{"formula": "Li2ZrF6", "sg": "P-31m", "case": "(10-10) surface, 17.2 Å film", "xc": "LAK", "ionization potential (IP) [eV]": 9.38}
{"formula": "Sc5AlN6", "sg": "C2/m, monoclinic", "xc": "DFT (PBE)", "shortest interatomic distance d_min [Å]": 2.150}
{"formula": "D022 VAl3", "sg": "I4/mmm, tetragonal", "case": "Si_Al (site 2 of 2), 1 in 27", "xc": "LAK", "mean density of states in a window of roughly ±0.4 eV centred on EF [states/eV per atom]": 0.189}
{"formula": "alpha-GeTe", "sg": "R3m", "case": "As substituting for Te, 1 in 16", "xc": "DFT (PBEsol)", "calculated HOMO-LUMO gap [eV]": 0.000}
{"formula": "InGaN2", "sg": "Cm", "case": "(010) surface, 6.7 Å film", "xc": "DFT (PBEsol)", "surface energy γ [J/m^2]": 1.50}
{"formula": "HfSSe", "sg": "P3m1, trigonal", "xc": "PET-OMat-S+D3(BJ) (machine-learned potential)", "cell volume per atom [Å³ per atom]": 23.0}
{"formula": "Bi2O2Te", "sg": "I4/mmm, tetragonal", "case": "(101) slab, 11.4 Å film", "xc": "DFT (PBEsol)", "surface energy γ [J/m^2]": 0.52}
{"formula": "Ti2Sb", "sg": "I4/mmm, tetragonal", "case": "(001) slab, 14.8 Å film", "xc": "DFT (PBE)", "workfunction [eV]": 3.54}
{"formula": "Au2Na", "sg": "Fd-3m, cubic", "case": "V_Na^{0}, 24-atom cell, Na-rich", "xc": "r2SCAN meta-GGA", "ΔEf [eV]": 1.49}
{"formula": "ordered In0.4Al0.6As", "sg": "C2, monoclinic", "xc": "DFT (PBEsol)", "ρ_calc [g cm⁻³]": 4.582, "average nearest-neighbor distance ⟨dNN⟩ [Å]": 2.493, "b-axis lattice constant [Å]": 5.840, "lattice parameter c [Å]": 9.215, "β (conventional cell) [degrees]": 134.9, "Al–neighbour distance averaged over the 4 closest atoms [Å]": 2.464}
{"formula": "NaLiTaVO6", "sg": "R3", "xc": "PBE0", "calculated band gap Eg [eV]": 4.31}
{"formula": "MoW2N3", "sg": "R32, rhombohedral", "case": "C_N, 1 in 12", "xc": "PET-MAD-S 1.6 (machine-learned potential)", "energy of substitution [eV]": 0.01}
{"formula": "ZrTi2N3", "sg": "P-3m1", "case": "(10-10) surface, 5.3 Å film", "xc": "r2SCAN meta-GGA", "surface energy γ [J/m^2]": 2.74}
{"formula": "B31 NiSi", "xc": "DFT-LDA", "remark": "doubtful: it includes the strain energy of another functional's geometry", "ΔHf [eV/atom]": -0.59, "experiment": "formation enthalpy -89.6 kJ/mol (298 K)"}
{"formula": "HfZr2TiO8", "sg": "Cmm2, orthorhombic", "case": "H_i^{0}, 24-atom cell, from the pure elements", "xc": "DFT (PBE)", "remark": "doubtful: it includes the strain energy of another functional's geometry", "ΔEf [eV]": 1.02}
{"formula": "ZrTiO4", "sg": "I-4m2", "case": "(100) surface, 3.9 Å film", "xc": "DFT (PBE)", "ionization potential (IP) [eV]": 7.19}